Computed values

amorphous phase of In-Ga-Zn-O with 3:1:1 cation stoichiometry, random O atom, defect-free by r2SCAN with a full core hole (remark: such values missed their lab check; a learned potential made the glass) => O K-edge XAS centroid (528–548 eV, 1 eV broadening, calibrated to the measured ZnO peak, averaged over the 9 O sites bonded to 3 In) 538.28 eV, O K-edge XAS centroid (528–548 eV, 1 eV broadening, calibrated to the measured ZnO peak), averaged over the 9 sites bonded to 3 In and 1 Ga 538.46 eV, O K-edge XAS centroid (528–548 eV, 1 eV broadening, calibrated to the measured ZnO peak), averaged over the 5 sites bonded to 3 In and 1 Zn 538.23 eV, O K-edge XAS centroid (528–548 eV, 1 eV broadening, calibrated to the measured ZnO peak, averaged over the 6 O sites bonded to 4 In) 538.21 eV
amorphous phase of In-Ga-Zn-O with 1:1:4 cation stoichiometry, random O atom, defect-free by r2SCAN with a full core hole (remark: such values missed their lab check; a learned potential made the glass) => O K-edge XAS centroid (528–548 eV, 1 eV broadening, calibrated to the measured ZnO peak), averaged over the 11 sites bonded to 1 Ga and 2 Zn 538.63 eV, O K-edge XAS centroid (528–548 eV, 1 eV broadening, calibrated to the measured ZnO peak), averaged over the 3 sites bonded to 2 In and 2 Zn 538.29 eV, 3-site mean of the normalised first moment M_1/M_0 of the O K-edge XAS for absorbers bonded to 1 In, 2 Ga and 1 Zn (528–548 eV integration window, 1 eV broadening, calibrated against the measured ZnO peak) 538.71 eV, 6-site mean of the normalised first moment M_1/M_0 of the O K-edge XAS for absorbers bonded to 1 In, 1 Ga and 1 Zn (528–548 eV integration window, 1 eV broadening, calibrated against the measured ZnO peak) 538.53 eV, 4-site mean of the normalised first moment M_1/M_0 of the O K-edge XAS for absorbers bonded to 1 In, 1 Ga and 2 Zn (528–548 eV integration window, 1 eV broadening, calibrated against the measured ZnO peak) 538.56 eV
amorphous phase of In-Ga-Zn-O with 2:3:1 cation stoichiometry, O atom (of those within 4 Å) whose 1s level changes most at an O vacancy (charge +2) by LAK with a full core hole on r2SCAN geometries (remark: such values missed their lab check; a learned potential made the glass; some sites include a lasting rearrangement of the glass) => O K-edge XAS centroid (528–548 eV, 1 eV broadening, calibrated to the measured ZnO peak), averaged over the 8 sites bonded to 2 In and 1 Ga 538.44 eV, 5-site mean of the normalised first moment M_1/M_0 of the O K-edge XAS for absorbers bonded to 2 In, 1 Ga and 1 Zn (528–548 eV integration window, 1 eV broadening, calibrated against the measured ZnO peak) 538.13 eV, O K-edge XAS centroid (528–548 eV, 1 eV broadening, calibrated to the measured ZnO peak), averaged over the 7 sites bonded to 1 In and 2 Ga 538.53 eV, 4-site mean of the normalised first moment M_1/M_0 of the O K-edge XAS for absorbers bonded to 1 In, 2 Ga and 1 Zn (528–548 eV integration window, 1 eV broadening, calibrated against the measured ZnO peak) 538.57 eV, average defect-induced shift in the oxygen K-edge absorption onset over 36 sites, each referenced to the same atom without the defect -0.07 eV, O K-edge XANES onset shift vs. the same atom without the defect (min of 36 sites) -1.65 eV
In-Ga-O in the amorphous phase (In:Ga at. ratio 1:1), O atom (of those within 4 Å) whose 1s level changes most at an O vacancy (charge +2) by LAK with a full core hole on r2SCAN geometries (remark: such values missed their lab check; a learned potential made the glass; some sites aren't minima in HSE06; some sites include a lasting rearrangement of the glass) => O K-edge XAS centroid (528–548 eV, 1 eV broadening, calibrated to the measured ZnO peak, averaged over the 3 O sites bonded to 4 In) 538.19 eV, O K-edge XAS centroid (528–548 eV, 1 eV broadening, calibrated to the measured ZnO peak), averaged over the 9 sites bonded to 1 In and 2 Ga 538.77 eV, average defect-induced shift in the oxygen K-edge absorption onset over 38 sites, each referenced to the same atom without the defect -0.05 eV, O K-edge XANES onset shift vs. the same atom without the defect (min of 38 sites) -1.22 eV, defect-induced shift of the O K-edge XAS onset for the same atom (highest of 38 sites) 0.66 eV, standard deviation (1σ) of the O K-edge absorption onset shift over 38 sites 0.47 eV